Calculated properties

crystal; method; work of separation [J/m²]; shortest distance across [Å]; interface dipole [eV]
Fm-3m NaH(100) on I4/mmm La2O2Te(103); r²SCAN+rVV10; 0.51; 2.32; -0.79